Simulation summary

Al1 Ga2 Hf2 (space group P4/mbm, tetragonal) by r2SCAN+D3(BJ)+SOC => density of states within about 0.4 eV of the Fermi energy 0.412 states/eV per atom
Co3 Cu3 S8 (space group R-3m, rhombohedral), neutral cobalt monovacancy (V_Co), 28-atom cell, from the pure elements by r2SCAN+rVV10 => E_f 3.30 eV
Al1 Nd2 Ni2 (100) (space group Immm, orthorhombic), 4.1 Å film by SevenNet-0 (machine-learned potential) => surface energy σ 0.86 J/m2
Cd2 Hg1 S5 Zn2 (space group Cm, monoclinic), neutral mercury-on-zinc antisite defect (Hg_Zn) (site 2 of 2), 30-atom cell by HSE06 => calculated largest E_g near the Fermi energy 1.850 eV, calculated occupied-unoccupied gap 1.850 eV
Ag2 Ga1 Pd1 Y4 (space group R-3m, rhombohedral), substitutional cadmium impurity at the gallium site (Cd_Ga), 1 in 4 by MACE-MPA-0 (machine-learned potential) => energy of substitution 0.57 eV
IrIn6 (space group P4/mmm), Ag substituting for Ir, 1 in 4 by SG4 => density of states within about 0.4 eV of the Fermi energy 0.490 states/eV per atom
Mo1 Sb1 Ti2 (110) (space group P4/mmm, tetragonal), 12.0 Å film by LDA (remark: doubtful: it includes the strain energy of another functional's geometry) => surface energy σ 1.53 J/m2
In1 N8 Sc5 Y2 (space group P4/mmm, tetragonal), neutral scandium monovacancy (V_Sc) (site 1 of 2), 32-atom cell by r2SCAN => mean outward relaxation of the nearest neighbours around the defect 0.184 Å, max. displacement of host atoms 0.253 Å
MnIr5, (010) film, about 11 Å thick, with Pt for the outermost Ir by PBEsol => density of states within about 0.2 eV of the Fermi energy 0.937 states/eV per atom, spin polarization P close to the Fermi level 34.74 %, largest local spin magnetic moment μ_spin 2.933 Bohr magnetons
MgAl2GeO6 (space group C2/c), (100) surface, 7.9 Å film by HSE06 => valence band maximum below the vacuum level 8.53 eV
Ta2NbW13 (space group Amm2) by SCAN => density of states within about 0.4 eV of the Fermi energy 0.379 states/eV per atom
Ni8 Ta5 (space group R-3m, rhombohedral) by optB88-vdW => density of states within about 0.4 eV of the Fermi energy 0.780 states/eV per atom
Fe4GaAl5 (space group P4/mmm) by PBEsol+SOC => total magnetic moment per atom 0.13 μB/atom
Hf2 Mg1 Ni9 (space group C2/m, monoclinic), substitutional copper impurity at the nickel site (Cu_Ni) (site 2 of 3), 1 in 27 by PBEsol (remark: doubtful) => total magnetization of the cell 0.000 Bohr magnetons
BaSrPdAg3Ga4 (space group I212121) by HSE06 => heat of formation -0.40 eV per atom
BaSrPdAl (space group R3m), neutral Pd vacancy, 28-atom cell by EV93 => density of states within about 0.4 eV of the Fermi energy 0.940 states/eV per atom